Calculated properties

orthorhombic AlGa2Ni5 (space group Cmmm) by r²SCAN => reflectivity for light of wavelength 450 nm 47 %, reflectivity for light of wavelength 550 nm 59 %, reflectivity for light of wavelength 633 nm 64 %, reflectivity for light of wavelength 650 nm 65 %
HgCd2 (space group I4/mmm) by r²SCAN => reflectivity for light of wavelength 450 nm 84 %, reflectivity for light of wavelength 550 nm 77 %, reflectivity for light of wavelength 633 nm 76 %, reflectivity for light of wavelength 650 nm 77 %
orthorhombic Pd5Sn2Y (space group Immm) by r²SCAN => reflectivity for light of wavelength 450 nm 47 %, reflectivity for light of wavelength 550 nm 52 %, reflectivity for light of wavelength 633 nm 54 %, reflectivity for light of wavelength 650 nm 53 %
orthorhombic Al2Au9Ca3 (space group Immm) by r²SCAN => reflectivity for light of wavelength 450 nm 63 %, reflectivity for light of wavelength 550 nm 68 %, reflectivity for light of wavelength 633 nm 68 %, reflectivity for light of wavelength 650 nm 69 %
orthorhombic InNi6Zn5 (space group Immm) by r²SCAN => reflectivity for light of wavelength 450 nm 39 %, reflectivity for light of wavelength 550 nm 54 %, reflectivity for light of wavelength 633 nm 63 %, reflectivity for light of wavelength 650 nm 64 %
tetragonal Ca2Ru2SiSn (space group P4mm) by r²SCAN => reflectivity for light of wavelength 450 nm 40 %, reflectivity for light of wavelength 550 nm 45 %, reflectivity for light of wavelength 633 nm 45 %, reflectivity for light of wavelength 650 nm 45 %
orthorhombic CuRhZr4 (space group Cmmm) by r²SCAN => reflectivity for light of wavelength 450 nm 59 %, reflectivity for light of wavelength 550 nm 61 %, reflectivity for light of wavelength 633 nm 63 %, reflectivity for light of wavelength 650 nm 63 %
LaRh3GeB (space group Cmcm) by r²SCAN => reflectivity for light of wavelength 450 nm 48 %, reflectivity for light of wavelength 550 nm 47 %, reflectivity for light of wavelength 633 nm 50 %, reflectivity for light of wavelength 650 nm 50 %
trigonal HfMg2Pt3 (space group P-3m1) by r²SCAN => reflectivity for light of wavelength 450 nm 40 %, reflectivity for light of wavelength 550 nm 62 %, reflectivity for light of wavelength 633 nm 73 %, reflectivity for light of wavelength 650 nm 74 %
tetragonal Pd5SnY (space group P4/mmm) by r²SCAN => reflectivity for light of wavelength 450 nm 54 %, reflectivity for light of wavelength 550 nm 57 %, reflectivity for light of wavelength 633 nm 60 %, reflectivity for light of wavelength 650 nm 60 %
orthorhombic B10FeY2 (space group Pbam) by r²SCAN => reflectivity for light of wavelength 450 nm 40 %, reflectivity for light of wavelength 550 nm 39 %, reflectivity for light of wavelength 633 nm 39 %, reflectivity for light of wavelength 650 nm 38 %
monoclinic AlCo3Si5 (space group C2/c) by r²SCAN => reflectivity for light of wavelength 450 nm 32 %, reflectivity for light of wavelength 550 nm 31 %, reflectivity for light of wavelength 633 nm 48 %, reflectivity for light of wavelength 650 nm 52 %
tetragonal BaCa2Zn (space group P4/mmm) by r²SCAN => reflectivity for light of wavelength 450 nm 58 %, reflectivity for light of wavelength 550 nm 62 %, reflectivity for light of wavelength 633 nm 57 %, reflectivity for light of wavelength 650 nm 58 %
monoclinic Ge2RhY2 (space group C2/m) by r²SCAN => reflectivity for light of wavelength 450 nm 43 %, reflectivity for light of wavelength 550 nm 42 %, reflectivity for light of wavelength 633 nm 46 %, reflectivity for light of wavelength 650 nm 47 %
tetragonal Ag7Ba2In (space group P-4m2) by r²SCAN => reflectivity for light of wavelength 450 nm 69 %, reflectivity for light of wavelength 550 nm 69 %, reflectivity for light of wavelength 633 nm 70 %, reflectivity for light of wavelength 650 nm 70 %
orthorhombic CaLa6Mg5 (space group Cmmm) by r²SCAN => reflectivity for light of wavelength 450 nm 57 %, reflectivity for light of wavelength 550 nm 59 %, reflectivity for light of wavelength 633 nm 65 %, reflectivity for light of wavelength 650 nm 66 %